zinc-blende SiC (3C, F-43m) containing 4.5×10²⁰ N atoms/cm³ in place of 0.926% of the Si atoms, neutral impurities periodically arranged on sites of 3m symmetry, undoped crystal's r2SCAN cell dimensions, no spin-orbit interaction; DFT-r2SCAN (remark: not checked against measurements); percentage contribution of nitrogen to the conduction band minimum (CBM): 1.1 %; E_c(minority spin) − E_c(majority spin): -0.023 eV
Ta (space group No. 229), substrate-free layer, 0.67 nm thick, parallel to the (111) plane, 7 ML thick; RPBE on rescaled r2SCAN geometries (remark: not checked against measurements); energy per atom relative to the bulk crystal at 0 K: 0.906 eV per atom; energy relative to bulk, normalised to the nominal surface area (T = 0 K): 2.63 J/m^2
wurtzite Al0.75Sc0.25N with O on 12.5% of the anion sites and compensating vacancies on 4.17% of the cation sites, stress-free, one quasi-random Al34Sc12N42O6 cell; r2SCAN+rVV10; open-circuit LA velocity along c, v_L^D: 9.15 km/s
the reaction BCl2* → BCl* + Cl* on Ru(0001) precovered with 23.6 B per nm², 1.02 nm² cell; r2SCAN+rVV10//rev-vdW-DF2 (remark: not checked against measurements; the surface itself rearranges; the layer has a lower arrangement that the search missed; the search may have missed a lower arrangement of the layer); ΔE of reaction with adsorbates at infinite separation: -0.62 eV
outward diffusion of N at the stepped Ir(211) surface, 1.4 N atoms/nm², from its most stable site up to 2.15 Å deep to that on the surface; rev-vdW-DF2 + harmonic transition-state theory; rate constant at 200 °C expressed as log₁₀(k/s⁻¹): 11.7; rate constant at 300 °C expressed as log₁₀(k/s⁻¹): 12.0; rate constant at 400 °C expressed as log₁₀(k/s⁻¹): 12.1
amorphous Ta2O5 surface bearing 4.7 OH groups per nm², reaction O-H* + Ru(EtCp)(NC4H4) → O-Ru(EtCp)* + pyrrole (Ru(EtCp)(NC4H4) = (ethylcyclopentadienyl)(pyrrolyl)ruthenium), 1.27 nm² periodic slab model; ωB97M-V//r2SCAN+rVV10 (remark: r2SCAN+rVV10 missed its lab check on barriers; a lower path may exist; one patch of a glass that a learned potential made; the slab has a lower form); activation energy from the adsorbed state: 1.46 eV; E_TS − E(separated reactants): -0.63 eV
3-layer stack of H-MoTe2 in AbA CaC AcA stacking, atomic planes listed from the bottom, A/B/C for anions and a/b/c for cations; DFT (LDA) (remark: not checked against measurements); interlayer distance between the facing atomic planes of layers 1 and 2 from the bottom: 3.339 angstrom; interlayer distance between the facing atomic planes of layers 2 and 3 from the bottom: 3.282 angstrom
fluorine-on-oxygen substitutional defect in InGaZnO4 (amorphous, 270 K/ps cooling), E_F at the CBM, chemical potentials referenced to ½F2 and ½O2; DFT-HSE06 (remark: a learned potential made the glass; not checked against measurements); SD of E_form over sites (charge state +1): 0.37 eV
alpha-Al2O3 (space group R-3c), Cu on Al's site, charge 0, spin 1, about C3 symmetry, nucleus: Al with 6 O at 1.86 to 1.97 Å, 2.64 Å from the atom with the most spin; DFT-HSE06 (remark: the isotropic part lacks core polarization); principal ²⁷Al hyperfine coupling of smallest magnitude: -2.41 MHz; intermediate-magnitude principal value of the ²⁷Al hyperfine tensor: -4.48 MHz; largest-magnitude principal value of the ²⁷Al hyperfine tensor: -4.48 MHz
S substituting for Si at the (113) twin boundary in C54 TiSi2, one solute atom per 0.72 nm², with a the shortest axis and c the longest; DFT-PBEsol (remark: not checked against measurements); E_seg,min (from a substitutional site in bulk TiSi2, negative if bound): -0.35 eV
H–Si(110) (every top-layer Si singly H-terminated), reaction AsH3 → AsH2* + H* (opening one of the surface's Si-Si bonds), 1.25 nm² periodic slab model; ωB97M-V//r2SCAN+rVV10 with a CCSD(T) cluster correction (remark: r2SCAN+rVV10 missed its lab check on barriers); E_TS − E(separated reactants): 2.15 eV
m-HfO2, H(i)–Zr(Hf) complex, charge +1, atom: O with 1 H at 0.98 Å, 2 Hf at 2.18 to 2.19 Å and 1 Zr at 2.30 Å, 1.0 Å from the defect; PBEsol ΔSCF on r2SCAN geometries (remark: such values missed their lab check); oxygen 1s core-electron binding energy minus its value at the same site in the defect-free lattice: 2.31 eV; O 1s BE shift referenced to the mean over O sites in the pristine host: 2.07 eV